Calculated properties

PBEsol on r2SCAN+rVV10 geometries run on Zr_Ga at the 180° domain wall parallel to (10-10) in hexagonal wurtzite GaN, the zigzag inversion boundary IDB*, charge +1, one defect per 99 Å² of wall (remark: not checked against measurements; uncorrected for its images' field, which can attract the wall) finished: E_bind (defect–wall, positive when attractive) = 0.079 eV, absolute difference in defect energy between the two domains = 0.000 eV